DFT-PBEsol predicts that RbKSe in P42/mmc has a compression modulus of 16 GPa.

SevenNet-l3i5 (machine-learned potential) predicts that Rb2MgZn2Se4 in C2/m has a compression modulus of 26 GPa.

DFT-PBEsol gives Y2Zr2GeSi in P4mm a compression modulus of 89 GPa.

MACE-MPA-0 (machine-learned potential) predicts that Cs2MnCl5Br in I4mm has a compression modulus of 6 GPa.

DFT-PBEsol gives AgCuIn2 in Amm2 a compression modulus of 80 GPa.

DFT-PBEsol predicts that BaTaBiO6 in P312 has a compression modulus of 81 GPa.

DFT-PBEsol gives PbGe5 in P63mc a compression modulus of 56 GPa.

DFT-PBEsol predicts that GeSi7C8 in F-43m has a compression modulus of 217 GPa.

DFT-PBEsol gives TaVMoCu in F-43m a compression modulus of 210 GPa.

MACE-MPA-0 (machine-learned potential) gives La2Rh3Ni in R-3m a compression modulus of 122 GPa.

DFT-PBEsol gives Y2GaAlC in P4/mmm a compression modulus of 98 GPa.

PET-OMat-S (machine-learned potential) predicts that LaPdIn2Si in Imm2 has a compression modulus of 73 GPa.